Computed values

With DFT-r2SCAN, we obtain for the Ru adatom on hcp Ru(0001) (ideal cut) (remark: this method missed its lab check; uses lower magnetic states in which it wasn't relaxed) a hopping barrier of 0.56 eV and an activation energy of diffusion, formation plus migration of 1.88 eV. Calculations on a 5-layer stack of WS2 in AbA CaC AcA BaB AbA stacking (stacking written from the bottom layer up, anion sites capitalized) with r²SCAN+rVV10 (remark: not checked against measurements) yield an interlayer binding energy per van der Waals gap of 22.52 meV Å⁻², an electrostatic potential step Δφ across the slab (vacuum above minus below) of 109.7 mV and an out-of-plane 2D polarization (positive upward) of 0.971 pC/m. Calculations on an unsupported 12-cation-layer (011) slab cleaved from ferroelectric o-ZrO2 (Pca21) (polar c axis, 38 Å² surface cell with 3 H2O adsorbed per face and 1 H⁺ moved from the P+ face to the P− face) with r²SCAN on r²SCAN+rVV10 geometries (remark: not checked against measurements; sensitive to the arrangement of H) yield an E_vac(P+ face) − E_vac(P− face) of 0.50 eV. Calculations on slip by [001] on (010) in NiGe (Pnma) (between atomic planes 1.72 Å apart, axes b < a < c) with RPBE on r²SCAN geometries (remark: not checked against measurements) yield a γ_usf with in-plane atomic positions held fixed and relaxation along the plane normal of 1394 mJ/m². With B3LYP-D4/C-PCM with no outer waters, we obtain for aqueous [VCl6]⁻ (octahedral, singlet) a largest harmonic vibrational wave number ν̃ of 340 cm^-1. With ωB97M-V//ωB97X-D3(BJ), we obtain for GaF3⁻(g) → GaF2⁻(g) + F(g) (remark: not checked against measurements) a D(0 K) of 4.00 eV. Calculations on an O atom (bonded to 3 In at 2.08 to 2.14 Å) in amorphous indium-zinc oxide (2:1 In:Zn) (quenched structure 2, no defects) with r²SCAN with semicore states (remark: such values missed their lab check; a learned potential made the glass) yield a ¹⁷O NMR quadrupolar coupling parameter C_Q of 3.91 MHz. Calculations on a (101) slab of TiSi (#62) (outer planes as cut: Si/Si/TiSi/Ti at depths of 0.0/0.8/1.2/2.2 Å, axes: 6.5 × 3.6 × 5.0 Å) with rev-vdW-DF2 (remark: not checked against measurements) yield an E_surf (at mid-range chemical potentials) of 2.27 J m⁻², an E_surf (Si-poor limit) of 2.39 J m⁻² and an E_surf (Si-rich limit) of 2.15 J m⁻².